Computed values

B2NAs (C2/m, no. 12), on the lattice of B2NP by rev-vdW-DF2 -> mean distance to the nearest neighbour 1.619 Å, mean distance from the As site to its 3 nearest neighbours 2.105 Å
Pb3Si3N8 (R3, no. 146), on the lattice of Ge3Si3N8 by DFT-PBEsol -> mean distance to the nearest neighbour 1.827 Å, mean distance from the Pb site to its 4 nearest neighbours 2.062 Å